Simulation summary

formula	space group	system	theory	result	measured
tetragonal Al1 O4 Ta1	I4₁md	-	DFT (r2SCAN)	calculated density 7.30 g/cm³; cohesive energy 6.99 eV atom⁻¹	Al1 O4 Ta1 (alumotantite, Pbcn): density = 7.47 g/cm³
SrBeF4	Cmcm	-	DFT (r2SCAN)	E_form -3.92 eV atom⁻¹	-
tetragonal Al4 Fr1 Li1 Sb2 Te4	I-4m2	-	hybrid DFT (HSE06)	calculated E_gap 1.73 eV	-
orthorhombic Cs1 O6 Te1 V1(001) slab	Ima2	-	DFT (r2SCAN)	surface energy γ 0.60 J/m2	-
Li2BaPt3	P6/mmm	neutral Pt vacancy	r²SCAN with the RPA's correction	V_Pt formation energy (RPA-corrected) 2.06 eV	-
tetragonal Al1 N2 Tc1	P-4m2	neutral Al vacancy	DFT (r2SCAN)	change in total supercell magnetisation on introducing a vacancy 0.00 μB	-
Sr15AcBiCr15O64	P-4	-	DFT (r2SCAN)	total magnetic moment per atom 0.00 μB per atom	-
Mg23SnW8O48	P1	-	r²SCANh	atomic volume 10.3 Å3/atom	-
cubic Cu3 Mg1	Pm-3m	-	DFT (r2SCAN)	calculated density 6.90 g/cm³; energy relative to competing phases 71 meV/atom; cohesive energy 3.37 eV atom⁻¹; density of states at the Fermi energy 0.30 per eV per atom	-
monoclinic Mg11 O48 Pd1 W12	P2	-	r²SCANh	E_form -2.55 eV atom⁻¹	-
tetragonal Cu4 Ge2 Pd1 Rh4 Zn7	P4/mmm	-	DFT (r2SCAN)	E_form -0.32 eV atom⁻¹	-
tetragonal Ge2 Ni2 Th1	I4/mmm	-	DFT (r2SCAN)	calculated density 9.80 g/cm³; energy relative to competing phases 21 meV/atom; cohesive energy 5.32 eV atom⁻¹; density of states at the Fermi energy 0.50 per eV per atom	-